Calculated properties

Task: estimate the r2SCAN with spin–orbit coupling result for the magnesium mercury selenide MgHg₃Se₄ (space group P4̄3m) (remark: The undoped crystal's own electrons and holes change the coefficient by 10 μV/K or more up to 10¹⁸ per cm³ at 300 K, up to 10¹⁹ at 600 K and up to 10²⁰ at 900 K, and the second set's often at heavier doping and lower temperature too. Those values, of which some even have their sign reversed, hang on the gap, and on giving electrons and holes the same relaxation time. r2SCAN usually makes a gap too narrow. HSE06 gives these bands a gap of 0.65 eV).
Answer: undoped carriers of each sign (300 K) 3e+16 per cm³, undoped carriers of each sign (600 K) 8.6e+17 per cm³ and undoped carriers of each sign (900 K) 3.7e+18 per cm³

Q: What does r2SCAN with spin–orbit coupling give for Bi3AsS6 (space group Cmc21) (remark: The undoped crystal's own electrons and holes change the coefficient by 10 μV/K or more up to 10¹⁸ per cm³ at 900 K, and the second set's often at heavier doping and lower temperature too. Those values hang on the gap, and on giving electrons and holes the same relaxation time. r2SCAN usually makes a gap too narrow. HSE06 gives these bands a gap of 1.38 eV)?
A: The undoped carriers of each sign (600 K) is 1.2e+16 per cm³ and the undoped carriers of each sign (900 K) is 7.7e+17 per cm³.

Task: estimate the r2SCAN with spin–orbit coupling result for NiPd3S4 (space group P42/m) (remark: The undoped crystal's own electrons and holes change the coefficient by 10 μV/K or more up to 10¹⁸ per cm³ at 300 K, up to 10²⁰ at 600 K and up to 10²¹ at 900 K, and the second set's often at heavier doping and lower temperature too. Those values, of which some even have their sign reversed, hang on the gap, and on giving electrons and holes the same relaxation time. r2SCAN usually makes a gap too narrow. HSE06 gives these bands a gap of 1.06 eV).
Answer: undoped carriers of each sign (300 K) 2e+17 per cm³, undoped carriers of each sign (600 K) 1.2e+19 per cm³ and undoped carriers of each sign (900 K) 6.1e+19 per cm³

Task: estimate the HSE06 with spin–orbit coupling result for CdSiAsP (space group Cc).
Answer: undoped carriers of each sign (900 K) 5.2e+14 per cm³

Task: estimate the r2SCAN with spin–orbit coupling result for the lanthanum indium sulfide LaInS₃ (space group Pnma) (remark: The undoped crystal's own electrons and holes change the coefficient by 10 μV/K or more up to 10¹⁸ per cm³ at 900 K, and the second set's often at heavier doping and lower temperature too. Those values hang on the gap, and on giving electrons and holes the same relaxation time. r2SCAN usually makes a gap too narrow. HSE06 gives these bands a gap of 1.79 eV).
Answer: undoped carriers of each sign (900 K) 6.5e+16 per cm³

Q: What does r2SCAN with spin–orbit coupling give for Cu₄SiP₈ (space group I4₁/a) (remark: The undoped crystal's own electrons and holes change the coefficient by 10 μV/K or more up to 10¹⁸ per cm³ at 900 K, and the second set's often at heavier doping and lower temperature too. Those values hang on the gap, and on giving electrons and holes the same relaxation time. r2SCAN usually makes a gap too narrow. HSE06 gives these bands a gap of 1.91 eV)?
A: The undoped carriers of each sign (900 K) is 6.4e+16 per cm³.

Q: What does r2SCAN with spin–orbit coupling give for the potassium neodymium palladium oxide KNdPdO₃ (space group C2/m) (remark: The undoped crystal's own electrons and holes change the coefficient by 10 μV/K or more up to 10¹⁸ per cm³ at 600 K and up to 10²⁰ at 900 K, and the second set's often at heavier doping and lower temperature too. Those values, of which some even have their sign reversed, hang on the gap, and on giving electrons and holes the same relaxation time. r2SCAN usually makes a gap too narrow. In the DFT code and without spin-orbit coupling, HSE06 gives these bands a gap of 2.35 eV)?
A: The undoped carriers of each sign (600 K) is 1.6e+17 per cm³ and the undoped carriers of each sign (900 K) is 4.1e+18 per cm³.

Task: estimate the HSE06 with spin–orbit coupling result for I-WCu₂Se₄.
Answer: undoped carriers of each sign (900 K) 2.9e+15 per cm³

Task: estimate the HSE06 with spin–orbit coupling result for the hafnium zirconium selenide HfZr₂Se₆ (space group P3̄m1).
Answer: undoped carriers of each sign (600 K) 3.7e+16 per cm³ and undoped carriers of each sign (900 K) 1e+18 per cm³

Q: What does r2SCAN with spin–orbit coupling give for AgYSrSeS₂ (space group Cmcm)?
A: The undoped carriers of each sign (900 K) is 9e+14 per cm³.

Task: estimate the HSE06 with spin–orbit coupling result for pyrargyrite Ag3SbS3 (space group R3c).
Answer: undoped carriers of each sign (900 K) 8.1e+15 per cm³

Task: estimate the r2SCAN with spin–orbit coupling result for the strontium tin selenide Sr₃SnSe₄ (space group P4/mmm) (remark: The undoped crystal's own electrons and holes change the coefficient by 10 μV/K or more up to 10¹⁸ per cm³ at 900 K, and the second set's often at heavier doping and lower temperature too. Those values hang on the gap, and on giving electrons and holes the same relaxation time. r2SCAN usually makes a gap too narrow. HSE06 gives these bands a gap of 0.96 eV).
Answer: undoped carriers of each sign (600 K) 2.5e+16 per cm³ and undoped carriers of each sign (900 K) 4.8e+17 per cm³

Q: What does r2SCAN with spin–orbit coupling give for Au₃SbS₃ (space group R3c)?
A: The undoped carriers of each sign (900 K) is 2.4e+16 per cm³.

Task: estimate the r2SCAN with spin–orbit coupling result for Ca4AsPO (space group I4mm).
Answer: undoped carriers of each sign (900 K) 3.2e+15 per cm³

Task: estimate the r2SCAN with spin–orbit coupling result for orthorhombic Sb₂Se₃ (space group Pnma) (remark: The undoped crystal's own electrons and holes change the coefficient by 10 μV/K or more up to 10¹⁸ per cm³ at 900 K, and the second set's often at heavier doping and lower temperature too. Those values hang on the gap, and on giving electrons and holes the same relaxation time. r2SCAN usually makes a gap too narrow. HSE06 gives these bands a gap of 1.31 eV).
Answer: undoped carriers of each sign (600 K) 6.8e+15 per cm³ and undoped carriers of each sign (900 K) 3.8e+17 per cm³

Q: What does HSE06 with spin–orbit coupling give for Sr2Sb (space group I4/mmm)?
A: The undoped carriers of each sign (300 K) is 1.3e+20 per cm³, the undoped carriers of each sign (600 K) is 2.3e+20 per cm³ and the undoped carriers of each sign (900 K) is 3.2e+20 per cm³.

Task: estimate the r2SCAN with spin–orbit coupling result for the platinum gallium phosphide Pt₅GaP (space group P4/mmm) (remark: The undoped crystal's own electrons and holes change the coefficient by 10 μV/K or more up to 10²⁰ per cm³ at 300 K, up to 10²¹ at 600 K and up to 10²¹ at 900 K, and the second set's often at heavier doping and lower temperature too. Those values, of which some even have their sign reversed, hang on the overlap, and on giving electrons and holes the same relaxation time. r2SCAN can close a real gap. HSE06 gives these bands no gap).
Answer: undoped carriers of each sign (300 K) 1.2e+21 per cm³, undoped carriers of each sign (600 K) 1.3e+21 per cm³ and undoped carriers of each sign (900 K) 1.4e+21 per cm³

Task: estimate the r2SCAN with spin–orbit coupling result for CaMgSn (space group Pnma) (remark: The undoped crystal's own electrons and holes change the coefficient by 10 μV/K or more up to 10²⁰ per cm³ at 300 K, up to 10²⁰ at 600 K and up to 10²⁰ at 900 K, and the second set's often at heavier doping and lower temperature too. Those values, of which some even have their sign reversed, hang on the overlap, and on giving electrons and holes the same relaxation time. r2SCAN can close a real gap. HSE06 gives these bands no gap).
Answer: undoped carriers of each sign (300 K) 4.9e+19 per cm³, undoped carriers of each sign (600 K) 8.1e+19 per cm³ and undoped carriers of each sign (900 K) 1.3e+20 per cm³

Task: estimate the r2SCAN with spin–orbit coupling result for the strontium silver phosphide SrAgP (space group P6₃/mmc) (remark: The undoped crystal's own electrons and holes change the coefficient by 10 μV/K or more up to 10¹⁸ per cm³ at 600 K and up to 10¹⁹ at 900 K, and the second set's often at heavier doping and lower temperature too. Those values hang on the gap, and on giving electrons and holes the same relaxation time. r2SCAN usually makes a gap too narrow. HSE06 gives these bands a gap of 0.89 eV).
Answer: undoped carriers of each sign (300 K) 1.4e+14 per cm³, undoped carriers of each sign (600 K) 2e+17 per cm³ and undoped carriers of each sign (900 K) 3.1e+18 per cm³

Q: What does HSE06 with spin–orbit coupling give for CaCdPb intermetallic (space group P6̄2m)?
A: The undoped carriers of each sign (300 K) is 5.6e+20 per cm³, the undoped carriers of each sign (600 K) is 5.7e+20 per cm³ and the undoped carriers of each sign (900 K) is 6e+20 per cm³.

Task: estimate the r2SCAN with spin–orbit coupling result for the indium telluride In₂Te₃ (space group Cc) (remark: The undoped crystal's own electrons and holes change the coefficient by 10 μV/K or more up to 10¹⁸ per cm³ at 900 K, and the second set's often at heavier doping and lower temperature too. Those values hang on the gap, and on giving electrons and holes the same relaxation time. r2SCAN usually makes a gap too narrow. HSE06 gives these bands a gap of 1.03 eV).
Answer: undoped carriers of each sign (600 K) 1e+16 per cm³ and undoped carriers of each sign (900 K) 3.7e+17 per cm³

Q: What does r2SCAN with spin–orbit coupling give for RhSeF (space group P3m1) (remark: The undoped crystal's own electrons and holes change the coefficient by 10 μV/K or more up to 10¹⁸ per cm³ at 900 K, and the second set's often at heavier doping and lower temperature too. Those values hang on the gap, and on giving electrons and holes the same relaxation time. r2SCAN usually makes a gap too narrow. HSE06 gives these bands a gap of 1.67 eV)?
A: The undoped carriers of each sign (600 K) is 8e+15 per cm³ and the undoped carriers of each sign (900 K) is 4.1e+17 per cm³.

Q: What does r2SCAN with spin–orbit coupling give for the magnesium niobium oxide MgNb₂O₄ (space group Pbcm)?
A: The undoped carriers of each sign (900 K) is 1.8e+16 per cm³.

Task: estimate the r2SCAN with spin–orbit coupling result for the potassium lithium arsenide KLi₂As (space group Pmmn).
Answer: undoped carriers of each sign (600 K) 3.5e+14 per cm³ and undoped carriers of each sign (900 K) 3.2e+16 per cm³